Simulation summary

r²SCAN run on Hf₂TiC₂ (C2/m, #12), (010) surface plane (remark: on (010), O next to Hf, H to Hf and Ti) finished: r2SCAN dissociative adsorption energy of H₂O (adjacent fragments) = -3.38 eV
r²SCAN run on Th3As5S (P21/c), (30-2) surface (remark: on (30−2), O next to Th, H to As) finished: r2SCAN dissociative adsorption energy of H₂O (adjacent fragments) = -1.88 eV